Ti2CN (R-3m, rhombohedral); r2SCAN meta-GGA; Ti 3d electron count per atom (filled states) 2.6; Ti 3d-band center vs. EF (occupied states) -3.94 eV; C 2p electron count per atom (filled states) 3.4; C 2p-band center vs. EF (occupied states) -3.75 eV; N 2p electron count per atom (filled states) 4.2; N 2p-band center vs. EF (occupied states) -5.09 eV
CsHg2Cl4 (P-1, triclinic); r2SCAN+rVV10; cell volume per atom 30.3 A^3/atom
C16H13BN2 (P21); r2SCAN+rVV10; enthalpy of formation -0.08 eV/atom
Y2AgSi (Amm2); r2SCAN meta-GGA; shortest Ag–Si distance 2.72 Å; shortest Y–Si distance 3.02 Å; shortest Y–Ag distance 3.04 Å